First-principles data

## Pd₂NiSi₄ (C2/m)
rev-vdW-DF2 results
mean density of states in a window of roughly ±0.2 eV centred on EF: 0.343 states/eV per atom

## FeIr₃ (P6₃/mmc), on the lattice of WIr3
PBEsol+SOC results
magnetization M: 0.71 μB/atom

## Y₂Co₂In (Immm)
PET-OMat-S (machine-learned potential) results
G_VRH: 31.19 GPa
E_Hill: 83.37 GPa
νH: 0.336
aggregate compressional wave velocity VP: 4.308 km s⁻¹
transverse wave speed cT in a polycrystalline solid: 2.139 km s⁻¹
Debye temperature from elastic constants: 263.3 K

## TiCoSi (Pnma), at 4 GPa
PET-MAD-S 1.6 (machine-learned potential) results
cell volume per atom: 12.5 Å³/atom

## C₈H₁₆N₂O₈S₂ (P1̄)
HSE06+D3 results
d_max from S to its first coordination shell: 1.339 Å

## TaNiGa (P6̄2m)
TM results
mean density of states in a window of roughly ±0.2 eV centred on EF: 0.463 states/eV per atom

## NiPdPb₂O₈ (Imm2), on the lattice of NiPdSn2O8
PBEsol+DMFT results
largest persistent d-electron local moment in the paramagnet: 0.045 Bohr magnetons
largest instantaneous d-shell magnetic moment: 1.189 Bohr magnetons

## Mn₂Ga₂Si (P3̄m1), spins alternating (11-20) planes
r²SCAN results
calculated energy gap: 0.00 eV